Computed values

PBE predicts that NbCr2Si6 (space group C222) (+1% biaxial strain in the (001) plane) has a density of states within about 0.2 eV of the Fermi level of 0.436 states/eV per atom, an energy relative to the unstrained cell of 2.859 meV/atom and a mean in-plane stress, positive in tension of 3.676 GPa. GFN1-xTB (tight binding) predicts that Ge5Si2C3 (space group R3m) (+3.6% shear strain between [0001] and [11-20]) has a density of states within about 0.2 eV of the Fermi level of 0.103 states/eV per atom, an energy relative to the unstrained cell of -2.338 meV/atom and a shear stress of 0.423 GPa. PET-OMAD-S (machine-learned potential) predicts that tungsten monophosphide (space group P6̄m2, hexagonal) has a lowest optical phonon at the zone centre (negative if imaginary) of 396.1 cm⁻¹. PET-OMat-S (machine-learned potential) gives Ge9SnSi2 (space group Cm) (+3% uniaxial strain along [010]) a volume of 24.6 Å³ per atom. PBEsol gives a nanosheet of SnSSe a lattice constant a of 3.728 Å, a lattice constant b of 6.445 Å, a mean distance to the nearest neighbour of 2.621 Å and a height between the outermost atoms of 3.240 Å. PBE gives HfTiO4 (space group Pc) (-0.5% uniaxial strain along [100]) a lattice constant a of 4.952 Å, a lattice constant b of 4.993 Å, a lattice constant c of 5.373 Å, a density of 7.306 g/cm³, a mean distance to the nearest neighbour of 1.922 Å and a shortest distance from O to its first shell of neighbours of 1.843 Å. As measured, unstrained HfTiO4 (Pbcn) has a density of 7.21 g/cm³. SevenNet-0 (machine-learned potential) predicts that Nb₂Mo₂CN₃ (space group P2/m, monoclinic) has a volume of 10.8 Å³ per atom. PBE predicts that FeYAsS (space group P4/nmm, tetragonal) (spin-polarized, FM) has a net magnetic moment of 0.47 μB per atom. HSE06@PBE gives InAl₃PAs₃ (space group Cm, monoclinic) a calculated band gap of 2.05 eV. rev-vdW-DF2 gives B₆N₅P (space group R32, rhombohedral) a calculated smallest direct gap of 1.967 eV. SCAN predicts that CoNiGeSi (space group Pmm2) (+2.4% uniaxial strain along [001]) has a density of states within about 0.2 eV of the Fermi level of 0.486 states/eV per atom, a mean Fermi velocity of 3.247 10⁵ m/s, an energy relative to the unstrained cell of 5.605 meV/atom and a uniaxial stress, positive in tension of 5.996 GPa. PBEsol predicts that Ag2CuAl (space group I-4m2) (remark: without LO-TO splitting) has a highest zone-center phonon frequency of 232 cm⁻¹. PET-MAD-S 1.6+D3(BJ) (machine-learned potential) gives chalcopyrite cadmium germanium diphosphide (space group I4̄2d, tetragonal) (+0.75% uniaxial strain parallel to [100]) an energy relative to the unstrained cell of 0.230 meV/atom and a uniaxial stress, positive in tension of 0.472 GPa. PBE+D3(BJ) gives LiBiBr₄ (space group C2/m, monoclinic) a mean distance from the Br site to its 3 nearest neighbours of 2.823 Å. PBE predicts that fcc Fe (space group Fm-3m) (remark: not the ground state) has a density of states within about 0.2 eV of the Fermi level of 1.482 states/eV per atom, a mean Fermi velocity of 3.761 10⁵ m/s, a spin polarisation near the Fermi level of 13.28 %, a shear modulus (Hill average) of 141.0 GPa, a Young's modulus (Hill average) of 346.1 GPa and an elastic constant C11 of 337.8 GPa. In experiments on Fe (Fm-3m), the Young's modulus is 120 GPa (austenite (fcc), 1185 K, dynamic technique) and the C11 is 154 GPa (fcc, 1428 K). In experiments on Fe (α, Im-3m), the shear modulus is 82 GPa (293 K). MACE-MPA-0 (machine-learned potential) gives CoPt₃Si₈ (space group Cmmm, orthorhombic) (+3% [001] uniaxial strain, lateral dimensions fixed) an energy relative to the unstrained cell of 7.757 meV/atom and a uniaxial stress, positive in tension of 5.301 GPa.